When the gas-phase dissociation GeCp2 → GeCp + Cp is calculated with ωB97M-V//ωB97X-D3(BJ) (remark: not checked against measurements), the bond dissociation energy at 0 K is 2.76 eV.
When an O vacancy near the interface of HfO2/SiO2 on the Si(001) substrate (bottom Si(001)/a-SiO2 interface #4, 2.6 Å into the a-SiO2, site bonded to 2 Si) is calculated with r2SCAN meta-GGA (remark: one site in one model; shallow levels aren't counted; includes a wider rearrangement of the stack), the stable charge across the gap of Si is 0.00 e.
When I atom adsorbed on the Rh(111) surface is calculated with rev-vdW-DF2 (remark: this method missed its lab check on binding energies), the harmonic free energy of adsorption at 10 Pa (200 °C) is -2.38 eV, the harmonic free energy of adsorption at 10 Pa (300 °C) is -2.17 eV and the harmonic free energy of adsorption at 10 Pa (400 °C) is -1.96 eV.
We ran ωB97M-V/SMD//B3LYP-D4 on the aqueous cleavage of the Si-O bond of SiF2-O in the ring SiF2O(SiH2O)3 (a cluster model of SiO2) by acid hydrolysis with H3O⁺ (3 further explicit waters, etchant at 1 mol/L, associative path) (remark: this method missed its lab check; probably too high, as the hydronium must stay beside the bond) and found that its electronic energy of the third intermediate relative to the separated reactants (adduct) is 0.5 kJ/mol, its electronic energy of the fourth transition state relative to the separated reactants (Si-O breaks) is 3.3 kJ/mol and its electronic energy of the product complex relative to the separated reactants is -13.1 kJ/mol.
We ran PBEsol + Landauer transport on the Σ43 (335)[1-10] symmetric tilt grain boundary in fcc Cu (remark: the same calculation in r2SCAN missed its lab check) and found that its specific resistance is 0.139 fΩ m², its mean electron reflection probability is 13.5 % and its Landauer conductance per area is 0.9697 ×10¹⁵ S/m².
When the gas-phase dissociative electron attachment e⁻ + Pt(acac) → Pt + acac⁻ (acac: acetylacetonato) is calculated with B2GP-PLYP-D3(BJ)//ωB97X-D3(BJ) (remark: not checked against measurements; a ground state's spin is unsure), the thermochemical threshold energy at 0 K is 0.15 eV.
When the gas-phase dissociative ionization e⁻ + TaCl2(NMe2) → TaCl(NMe2) + Cl⁺ + 2 e⁻ is calculated with r2SCAN-D4//ωB97X-D3(BJ) (remark: not checked against measurements; a ground state's spin is unsure), the thermochemical threshold energy at 0 K is 17.95 eV.
When P2* → 2 P* on Ru(10-15) is calculated with harmonic transition-state theory on RPBE//rev-vdW-DF2 (remark: the saddle has no imaginary mode on a rigid slab), the log10 of the forward rate constant in s⁻¹ (200 °C) is 12.7, the log10 of the forward rate constant in s⁻¹ (300 °C) is 12.6, the log10 of the forward rate constant in s⁻¹ (400 °C) is 12.6 and the log10 of the backward rate constant in s⁻¹ (300 °C, per site at unit coverages) is -2.8.
We ran r2SCAN-D4//ωB97X-D3(BJ) on the unimolecular decomposition of BH2Br(g) to BHBr(g) and H(g) (remark: not checked against measurements) and found that its bond dissociation energy at 0 K is 4.21 eV.
We ran ωB97X-D3(BJ) on gaseous NHF⁺ (singlet, cation of: fluorohydridonitrogen) (remark: a ground state's spin is unsure) and found that its Hirshfeld charge on the N atom is 0.42 e, its Hirshfeld charge on the H atom is 0.28 e and its Hirshfeld charge on the F atom is 0.30 e.
When polar o-ZrO2 with 6.25% of the cations replaced by Ce ((001) layer strained biaxially by -1%, random alloy modelled by a single Zr30Ce2O64 SQS, no domain walls, long axis as 1 and polarization direction as 3, fluorite taken as the nonpolar reference) is calculated with r2SCAN meta-GGA (remark: not checked against measurements), the piezoelectric constant e33 is -1.22 C/m², the piezoelectric constant e31 is -1.36 C/m², the piezoelectric constant e32 is -1.86 C/m², the piezoelectric constant e15 is -0.14 C/m² and the piezoelectric constant e24 is 0.80 C/m².
When interstitial H in amorphous In-Ga-Zn oxide (In:Ga:Zn = 4:2:3) is calculated with r2SCAN meta-GGA (remark: a learned potential made the glass; the activation energy is too high, to judge by measurements), the standard deviation over samples of the long-range migration barrier from the deepest site (charge +1) is 0.15 eV.
When monoclinic (P21/c) HfO2 with Ba on 3.12% of the cation sites and compensating vacancies on 1.56% of the O sites (stress-free, one quasi-random Hf31BaO63 cell) is calculated with r2SCAN+rVV10 (remark: not checked against measurements), the mean optical permittivity is 4.57.
When vacancy-assisted Na migration in Al3Ti (space group I4/mmm) (Al-site substitutional–vacancy pair, vacancy also on the Al site) is calculated with PBEsol on r2SCAN geometries (remark: not checked against measurements; an upper bound; activation energies built on it missed their lab check), the migration barrier (within the (001) plane) is 0.97 eV, the upper bound on the migration barrier (in all three dimensions) is 1.46 eV and the top of the highest hop in which the guest moves (above the lowest guest-vacancy pair) is 0.17 eV.
We ran r2SCAN+rVV10 on zinc blende AlN co-doped with 8.33% Mg and 8.33% Hf on the cation sites (stress-free, Al40Mg4Hf4N48 SQS supercell, one configuration) and found that its effective coordination number of Al is 4.0, its mean bond length of Al is 1.898 Å, its effective coordination number of Hf is 4.0, its mean bond length of Hf is 2.029 Å, its effective coordination number of Mg is 4.0 and its mean bond length of Mg is 2.052 Å.
We ran CCSD(T)//ωB97X-D3(BJ) on the gas-phase dissociative ionization e⁻ + Mo(CO)(PF3) → Mo(CO) + PF3⁺ + 2 e⁻ (remark: not checked against measurements; some of this molecule's thresholds have a large triples correction; a ground state's spin is unsure) and found that its thermochemical threshold energy at 0 K is 12.93 eV.
We ran transition-state theory on ωB97M(2)//PBE0-D3(BJ) on the gas-phase reaction Hf(vinyl)(NMe2)3 → HfH(NMe2)3 + C2H2 (remark: not checked against measurements) and found that its log10 of the high-pressure rate constant in s⁻¹ (200 °C) is -8.8, its log10 of the high-pressure rate constant in s⁻¹ (300 °C) is -4.9 and its log10 of the high-pressure rate constant in s⁻¹ (400 °C) is -2.2.
We ran rev-vdW-DF2 on the Co(CH2CCH2) adsorbate on Co(0001) and found that its net Bader charge on the adsorbate is -0.52 e, its work function change on adsorption (one adsorbate per 0.85 nm²) is -0.74 eV and its highest harmonic wavenumber of the adsorbate is 2882 cm-1.
When the Fe interstitial (Fe(i)) in monoclinic HfO2 (charge 0, spin 1, about C1 symmetry, nucleus: O with 1 Fe at 2.04 Å and 4 Hf at 2.16 to 2.32 Å, 2.04 Å from the atom with the most spin) is calculated with HSE06 hybrid DFT, the isotropic ¹⁷O hyperfine coupling a is -10.6 MHz, the axial ¹⁷O hyperfine coupling b (A∥ = a + 2b) is -0.85 MHz, the quadrupole coupling eQVzz/h of ¹⁷O is -2.04 MHz, the field-gradient asymmetry η is 0.87, the net spin on the atom (in its Voronoi cell) is -0.004 electrons and the net s spin on the atom (in its PAW sphere) is 0.002 electrons.
We ran RPBE//rev-vdW-DF2 on formation of cyclo[C(CHCH3)CHCH(O)CHCHCH]* and H* from cyclo[C(CH2CH3)CHCH(O)CHCHCH]* on the Mo(111) facet and found that its activation barrier from the adsorbed reactant is 0.24 eV.
When the gas-phase reaction Zr(OtBu)4 + NH3 → Zr(NH2)(OtBu)3 + tBuOH is calculated with transition-state theory on PBE0-D3(BJ) (remark: not checked against measurements; the saddle lies below the separated products; the barrier from the reactants' complex may be much higher), the log10 of the rate per molecule in s⁻¹ under 100 Pa of the co-reactant (200 °C) is -4.0, the log10 of the rate per molecule in s⁻¹ under 100 Pa of the co-reactant (300 °C) is -3.3 and the log10 of the rate per molecule in s⁻¹ under 100 Pa of the co-reactant (400 °C) is -2.8.
When gaseous MoO2Me (name: methyldioxomolybdenum) is calculated with B2GP-PLYP-D3(BJ)//ωB97X-D3(BJ) (remark: not checked against measurements; a ground state's spin is unsure), the adiabatic electron affinity is 1.70 eV.
We ran LAK on r2SCAN geometries on a Zn atom (bonded to 5 O; 2.91 Å from the defect) at interstitial H (charge -1; as a hydroxyl; nearest metals Zn at 2.3 Å, In at 2.6 Å, Zn at 2.9 Å, In at 2.9 Å and Ga at 2.9 Å) in low-density amorphous InGaZnO4 (5.53 g/cm³) (remark: such values missed their lab check; a learned potential made the glass; metals trap two of the electrons, and in HSE06 such forms are almost never as stable as charge +1) and found that its quadrupole coupling C_Q of ⁶⁷Zn is 8.6 MHz.
We ran transition-state theory on r2SCAN+rVV10 on the reaction C6H4N3* + H* → benzotriazole at a full inhibitor layer of benzotriazole (bound by benzotriazole + OH* → C6H4N3* + H2O; 2.1 per nm²) on amorphous SiO2 with 4.1 OH/nm² (A = 1.45 nm² per cell) (remark: this method missed its lab check on layers' densities and losses; one patch of a glass that a learned potential made; the saddle covers only part of the step; the slab has a lower form) and found that its log10 of the net rate per site in s⁻¹, ignoring competing reactions (150 °C) is -13.6, its log10 of the net rate per site in s⁻¹, ignoring competing reactions (250 °C) is -7.5, its log10 of the net rate per site in s⁻¹, ignoring competing reactions (350 °C) is -3.4 and its log10 of the net rate per site in s⁻¹, ignoring competing reactions (450 °C) is -0.5.
We ran r2SCAN meta-GGA on diffusion of the Ru self-interstitial along the Σ7 (321)[-111] symmetric tilt grain boundary in CsCl-type RuAl (remark: not checked against measurements; may depend on the cell's width) and found that its migration barrier (along [1-45]) is 1.49 eV, its migration barrier in the easiest direction minus the bulk's is 0.34 eV and its migration barrier in the easiest direction minus the bulk's, plus the segregation energy is -2.91 eV.
We ran ωB97X-D3(BJ) on gaseous WCp(CO)2(NO)⁻ (doublet, anion of: dicarbonyl(cyclopentadienyl)(nitrosyl)tungsten) and found that its Hirshfeld charge on the W atom is 0.16 e, its Hirshfeld charge on the cyclopentadienyl ligand is -0.22 e, its Hirshfeld charge on each carbonyl ligand is -0.28 e, its Hirshfeld charge on the nitrosyl ligand is -0.39 e, its Hirshfeld spin population on the W atom is -0.04 and its Hirshfeld spin population on the cyclopentadienyl ligand is 0.04.
When the MoSi2(10-11) surface reaction SiH3F* → SiH3* + F* (hexagonal crystal structure, Si-terminated slab) is calculated with harmonic transition-state theory on rev-vdW-DF2 (remark: this method missed its lab check on barriers), the log10 of the forward rate constant in s⁻¹ (200 °C) is 3.2, the log10 of the forward rate constant in s⁻¹ (300 °C) is 4.6, the log10 of the forward rate constant in s⁻¹ (400 °C) is 5.6, the log10 of the backward rate constant in s⁻¹ (300 °C, per site at unit coverages) is 0.1 and the log10 of the reaction probability per collision from the gas (300 °C) is -8.0.
When dissociation of adsorbed SiCl3OCH(CH3)2 into SiCl2OCH(CH3)2* and Cl* on Si-terminated C54 TiSi2(111) is calculated with RPBE//rev-vdW-DF2, the energy of the transition state relative to the gas-phase reactant is 1.26 eV.
We ran transition-state theory on rev-vdW-DF2//r2SCAN+rVV10 on MoO2Cl2 adsorbed on a full inhibitor layer of ethanethiol (bound by EtSH + OH* → C2H5S* + H2O; 4.5 per nm²) on amorphous Al2O3 with 7.2 OH per nm² (1.11 nm² cell) (remark: not checked against measurements; one patch of a glass that a learned potential made; the slab has a lower form; with estimated vibrations) and found that its log10 of the rate constant of molecular desorption in s⁻¹ (250 °C) is 11.7.
When the reaction B-O + H2O → B-OH + H-O of one molecule with one B-O bond in borosilicate glass with four B to 15 Si (modelled as Si30B8O72) (at one 1.37 Å bond picked as typical, with the attacked B bonded to 3 O, and the leaving O to 1 B and 1 Si at an angle of 130° to the bond, before the molecule comes) is calculated with r2SCAN+rVV10 (remark: the glass is a bond-switching model), the Bader charge of the attacked B is 2.43 e and the Bader charge of the leaving O is -1.62 e.
When the gas-phase dissociative electron attachment e⁻ + CuCp(NCMe) → Cu(NCMe) + Cp⁻ (NCMe: acetonitrile) is calculated with r2SCAN-D4//ωB97X-D3(BJ) (remark: not checked against measurements), the thermochemical threshold energy at 0 K is 1.77 eV.
When Co2(CO)8/Si2Cl6/H2 thermal ALD of CoSi2 (dosed in that order) on Si-terminated CoSi2(111) (doses: 10 Pa for 2 s then 100 Pa for 10 s then 100 Pa for 10 s, with 5 s purges) is calculated with a mean-field microkinetic model on optB88-vdW//rev-vdW-DF2 (worse than guessing on published processes) (remark: this model missed its lab check; growth from the precursor alone may be false; the model has no sink for the precursor's carbon, so any that stays limits growth; no growth of CoSi2, with solid SiO2 favoured; that may be false, as this functional puts deposition too far uphill; not yet steady), the net Co growth per cycle (200 °C) is 0.00 atoms/nm² and the net Si growth per cycle (200 °C) is 0.011 atoms/nm².